Calculated properties

24R-silicon carbide, +1.2% equibiaxial strain in (0001) / DFT-LDA / lattice constant a: 3.104 Å / lattice constant c: 60.03 Å / density: 3.190 g/cm³ / mean distance to the nearest neighbour: 1.884 Å / shortest distance from C to its first shell of neighbours: 1.883 Å / longest distance from C to its first shell of neighbours: 1.897 Å; vs measured: unstrained SiC (27R, R3m): a = 3.073, c = 67.86 Å; unstrained SiC (6H, P63mc): density = 3210 kg/m³ (300 K)
trigonal La₂YAl₃O₉ (No. 164), [112̄0] axis strained uniaxially by -0.8% / r2SCAN meta-GGA / lattice constant a: 5.308 Å / lattice constant c: 6.505 Å / density: 6.221 g/cm³ / mean distance to the nearest neighbour: 2.023 Å / shortest distance from O to its first shell of neighbours: 1.868 Å / longest distance from O to its first shell of neighbours: 1.885 Å